Calculated properties

With rev-vdW-DF2, we obtain for CH3N(CH3)CH2C(CH3)O adsorbed on the O-precovered (10.4 nm⁻²), Ni/Si-terminated NiSi(111) surface (slab cell with a surface area of 1.16 nm²) (remark: the surface itself rearranges; the layer rearranges into a lower form than its reference; the layer has a lower arrangement that the search missed; the search may have missed a lower arrangement of the layer; may include a further rebuilding of the surface) a shortest bond from adsorbate C to surface Si of 1.95 Å, a shortest bond from adsorbate O to surface Si of 1.65 Å, a shortest bond from adsorbate N to surface Si of 2.02 Å, a C-C bond length within the adsorbate of 1.53 Å, a C-O bond length within the adsorbate of 1.42 Å and a longest C-N bond length within the adsorbate of 1.52 Å.
With r2SCAN meta-GGA, we obtain for W on C's site in C (Fd-3m) a distance from the W atom to its nearest neighbour, C (charge +2) of 1.82 Å, a displacement of the W atom from the lattice site (charge +2) of 0.53 Å, a distance from the W atom to its nearest neighbour, C (charge +1) of 1.85 Å, a displacement of the W atom from the lattice site (charge +1) of 0.08 Å, a distance from the W atom to its nearest neighbour, C (charge 0) of 1.86 Å and a displacement of the W atom from the lattice site (charge 0) of 0.02 Å.
Calculations on a Zn atom (neighbours O at 1.86, 1.86 and 2.01 Å; nearest metal In at 3.02 Å; 2.51 Å from the defect) at an O vacancy (charge +2; the missing O was bonded to 3 In and 1 Zn; nearest metals In at 2.4 Å, In at 2.4 Å, In at 2.5 Å, Zn at 2.5 Å and Zn at 3.2 Å) in amorphous In-Ga-Zn oxide (In:Ga:Zn = 4:1:1) with HSE06 ΔSCF on r2SCAN geometries (remark: not checked against measurements; a learned potential made the glass; without the cell's charged background, about 0.2 eV higher per unit of positive charge) yield a core-level Zn 2p binding-energy shift (relative to its element's mean in the defect-free film) of 0.38 eV.
Calculations on a two-atom system of uncharged C and Lu in free space (most stable electronic state found, plus sign indicates excess positive charge on the Lu side) with scalar-relativistic r2SCAN yield a dipole moment (0.2 Å apart) of -0.10 D, a dipole moment (0.25 Å apart) of -0.05 D, a dipole moment (0.3 Å apart) of 0.59 D, a dipole moment (0.35 Å apart) of 0.60 D, a dipole moment (0.4 Å apart) of 0.41 D and a dipole moment (0.45 Å apart) of 0.22 D.
Calculations on Al,Sc-codoped t-ZrO2 (P42/nmc) with 6.25% Al and 6.25% Sc on the cation sublattice and 3.12% of O sites vacant for charge compensation (cell and ions relaxed to zero stress, single Zr28Al2Sc2O62 SQS cell) with r2SCAN+rVV10 (remark: the tetragonal cell is distorted, and is tetragonal only on average) yield a volume per cation site of 33.25 Å³.
Calculations on the Y-Hg compound YHg (Pm-3m, #221) (structure optimized with r2SCAN) with r2SCAN+SOC yield a mean Fermi velocity of 5.90 ×10⁵ m/s.
Calculations on the 3rd TS of Si-N scission in SiCN wet etching (etchant H3PO4, water solvent, cluster model Si(NH2)3-N(CH3)SiH3) (3 further explicit waters, etchant at 1 mol/L, associative path; at this point: 2 H transfers) with B3LYP-D4/C-PCM yield a Si-N distance (bond to the leaving group) of 1.983 Å and a magnitude of the imaginary frequency of 963 cm-1.
Calculations on polar orthorhombic (Pca21) ZrO2 with Y on 12.5% of the cation sites and compensating vacancies on 3.12% of the O sites ((111) film, biaxial strain ε = +2%, one quasi-random cation arrangement in a Zr28Y4O62 cell) with DFT (PBEsol) (remark: not checked against measurements; the polar phase is strongly distorted; a more distorted form of the stress-free polar phase is lower; linear only in small fields) yield a mean static permittivity (at fixed strain) of 33.2, a static permittivity normal to the film (at fixed strain) of 31.6, a static permittivity along the long axis a (at fixed strain) of 23.5, a static permittivity along b (at fixed strain) of 31.5 and a static permittivity along the polar axis c (at fixed strain) of 44.6.
Calculations on an individual fluorine atom on otherwise adsorbate-free W2N(001) with a tetragonal β-Mo2N-type lattice with transition-state theory on r2SCAN+rVV10 with rev-vdW-DF2's prefactor (remark: this method missed its lab check on barriers; the slab's magnetism may be an artefact; the surface is metastable, as it has a lower form) yield a rate per path of hopping in the easiest direction (25 °C) of 130 s⁻¹, a rate per path of hopping in the easiest direction (100 °C) of 16000 s⁻¹, a rate per path of hopping in the easiest direction (250 °C) of 4.2e+06 s⁻¹ and a rate per path of hopping in the easiest direction (400 °C) of 9.2e+07 s⁻¹.
Calculations on a random distribution of silicon vacancies in calcium silicide (CaSi2) (R-3m, #166) (defect-to-lattice-site ratio 6.1:100, corresponding to 9% of the silicon positions) with DFT (PBEsol) yield a root-mean-square displacement of the atoms from their lattice sites of 0.27 Å and a largest principal strain against the perfect crystal at equal volume (in any cell, uncertain by up to 2 points) of 2.1 %.
With LAK on r2SCAN geometries, we obtain for an O atom (bonded to 2 In and 1 Zn; 3.25 Å from the defect) at an O vacancy (charge 0; the missing O was bonded to 2 In, 1 Ga and 1 Zn; nearest metals Ga at 1.4 Å, In at 2.0 Å, Zn at 2.5 Å, In at 2.7 Å and Zn at 3.2 Å) in a-InGaZnO4 (remark: such values missed their lab check; a learned potential made the glass) a quadrupole coupling C_Q of ¹⁷O of 5.36 MHz.
With rev-vdW-DF2, we obtain for C2H2* → 2 CH* on B-precovered Ir(111) (23.3 B/nm²) (slab cell with a surface area of 1.03 nm²) (remark: not checked against measurements; the surface itself rearranges; the layer rearranges into a higher form than its reference, and a lower one may exist; the layer rearranges into a lower form than its reference; the search may have missed a lower arrangement of the layer) a reaction energy (each species adsorbed separately) of -1.11 eV.
With DFT (PBEsol), we obtain for monolayer CuInP2S6 in the CuInP2S6-type structure (ε_xx = ε_yy = -4%, relaxed from a polar configuration, dipole along +z) (remark: not checked against measurements) a lattice constant of 5.806 Å, a thickness between its outer atomic planes of 3.43 Å, an out-of-plane 2D polarization (positive upward) of 3.630 pC/m, an electrostatic potential step (vacuum above minus below) of 0.410 V and a mean in-plane 2D stress (positive if tensile) of -4.84 N/m.
Calculations on a substitutional fluorine impurity (F_O) in an amorphous oxide of In and Zn in the atomic ratio 5:1 (oxygen position formerly bound to one zinc (1.93 Å) and two indium atoms (2.10, 2.14 Å)) with r2SCAN meta-GGA (remark: a learned potential made the glass; not checked against measurements; one site in one model; the ion has left its site, so it's more like an interstitial near a neutral vacancy; in a larger cell the conduction band may take its electrons; includes a lasting rearrangement of the glass) yield a transition level below conduction band (+1/-1) of -1.44 eV.
With HISS, we obtain for an Ir_Si center in quartz (SiO2) (P3_221, #154) (spin state with total moment 2 μB for defect charge -3 and 1 μB for defect charge -4) (remark: the spin is unsure; an unsure charge correction; such values missed their lab check) an emission width at 0 K (hole capture at charge -4) of 0.59 eV.
Calculations on an F atom (bonded to Hf, and to Hf of the surface; one of 2 alike) of intact adsorbed HfF4 on (-111)-oriented monoclinic HfO2 after surface hydroxylation (2.3 × 10¹⁴ terminal and 2.3 × 10¹⁴ bridging OH groups/cm²) (adsorbate coverage of 0.76 per nm²) with r2SCAN+rVV10 yield a bond length F-Hf of 2.07 Å, a bond length F-Hf (to the surface) of 2.13 Å and a height above the adsorbate-free surface's top heavy atom of 0.4 Å.
With CCSD(T)//ωB97X-D3(BJ), we obtain for electron-impact dissociative attachment of NbOF gas forming NbF and O⁻ (remark: not checked against measurements; some of this molecule's thresholds have a large triples correction) a thermochemical threshold energy at 0 K of 6.23 eV.
With HSE06 on r2SCAN geometries, we obtain for a Zn atom (bonded to 4 O; 3.23 Å from the defect) at an O vacancy holding one H (charge +1; as H on metal; the missing O was bonded to 1 In and 2 Ga; nearest metals Ga at 2.1 Å, Ga at 2.4 Å, In at 2.7 Å, Zn at 3.2 Å and Zn at 3.2 Å) in amorphous In-Ga-Zn oxide (In:Ga:Zn = 2:1:2) (remark: such values missed their lab check; a learned potential made the glass) a quadrupole coupling C_Q of ⁶⁷Zn of -22.1 MHz.
Calculations on cyclo[CH2CHCHCHCH2CHCHCH] adsorbate on the Si-terminated PtSi(011) facet (axes b < a < c) with rev-vdW-DF2 (remark: this method missed its lab check) yield a formation energy (against CH4(g) and H2(g)) of 6.82 eV.
With detailed balance with unit sticking on rev-vdW-DF2, we obtain for CH3OH adsorbed on Co(0001) (remark: this method missed its lab check on binding energies) a log10 of the desorption rate constant in s⁻¹ (200 °C) of 10.5, a log10 of the desorption rate constant in s⁻¹ (300 °C) of 11.3 and a log10 of the desorption rate constant in s⁻¹ (400 °C) of 11.9.
With PBE0-D3(BJ)//ωB97X-D3(BJ), we obtain for TaCl5⁻ production from (TaCl5)2(g) by electron attachment with loss of neutral TaCl5 (remark: not checked against measurements) a thermochemical threshold energy at 0 K of -1.79 eV.
Calculations on the O atom (of those within 4 Å) whose 1s level changes most at an O vacancy (charge +2) in amorphous ternary oxide containing indium and zinc in a mole ratio of 1 to 1 with r2SCAN with a full core hole (remark: such values missed their lab check; a learned potential made the glass; some sites aren't minima in HSE06; some sites include a lasting rearrangement of the glass) yield a shift of the centroid of the O K-edge absorption (relative to the same atom without the defect, mean over 16 sites) of -0.02 eV, a shift of the centroid of the O K-edge absorption (relative to the same atom without the defect, lowest of 16 sites) of -0.57 eV, a shift of the centroid of the O K-edge absorption (relative to the same atom without the defect, highest of 16 sites) of 0.40 eV, a scatter (1σ) of the shift of the centroid of the O K-edge absorption (over 16 sites) of 0.22 eV, a shift of the centroid of the O K-edge absorption (relative to the same atom without the defect, mean over the 6 sites where it's bonded to 2 In and 2 Zn) of 0.01 eV and a shift of the centroid of the O K-edge absorption (relative to the same atom without the defect, mean over the 4 sites where it's bonded to 3 In and 1 Zn) of 0.01 eV.
Calculations on the Σ37 (743)[-111] symmetric tilt grain boundary in CsCl-type IrAl with DFT (PBEsol) (remark: not checked against measurements; may depend on the cell's size) yield a work of separation of 3.76 J/m².
Calculations on wurtzite AlN with 8.33% Zn and 8.33% Ti on the cation sublattice ((0001) film, biaxial strain ε = 0%, one quasi-random cation arrangement in an Al40Zn4Ti4N48 cell) with DFT (PBEsol) (remark: not checked against measurements) yield a longitudinal sound speed along c at open circuit of 9.69 km/s.